compound  case  method  remark  ΔE relative to the O-site average, q = +1 [eV]
interstitial H in non-crystalline In-Sn oxide of metal ratio In:Sn = 9:1  averaged over O sites coordinated by 4 In  r2SCAN  a learned potential made the glass; not checked against measurements  0.05
hydrogen interstitial (H_i) in a-In-Hf-Zn-O with In:Hf:Zn = 3:1:2  mean over O sites whose first shell is 2 In + 1 Hf  r2SCAN  a learned potential made the glass; not checked against measurements  -0.12